When an extra Li atom in amorphous Al3O3N (Fermi level at mid-gap) is calculated with DD-PBE0 on r2SCAN geometries (remark: not checked against measurements; a learned potential made the glass), the q of the most stable charge state is 1 e.